First-principles data

formula  symmetry  case  functional  remark  result
Ni vacancy on Ni/Si-terminated fluorite NiSi2(110)  -  ideal, unreconstructed surface  RPBE  not checked against measurements; its lowest form is Si vacancy plus Si on Ni's site; which defect holds an off-stoichiometry is unsure; this ideal face wouldn't be stable in equilibrium  effective formation energy (against the bulk, stoichiometric crystal at 300 °C) 0.04 eV
the reaction CH3NH* → CH3* + NH* on Si-terminated TiSi(210) (axes b < c < a)  -  -  RPBE//rev-vdW-DF2  -  activation barrier from the adsorbed reactant 1.57 eV
WSi2  #139  vacancy-assisted Ta migration, substituting for W, as a complex with a vacant W site  RPBE on r²SCAN geometries  the same calculation in r2SCAN missed its lab check; may not be converged with the cell's size; a structure wasn't relaxed in its final electronic state; an upper bound  activation energy of diffusion at a fixed vacancy concentration 6.60 eV
ZrO2:Ca (Pca2₁, 3.12% cation-site substitution, 1.56% of O sites vacant for charge balance)  -  ε = -2% (biaxial), (001) film, Zr31CaO63 SQS supercell, uniform P reversal, spacer and polar layers trading places  DFT (LDA)  the same calculation in r2SCAN+rVV10 missed its lab check; real films switch at far lower fields  intrinsic coercive field from the path's steepest slope (forward) 11.5 MV/cm; intrinsic coercive field from the path's steepest slope (backward) 8.3 MV/cm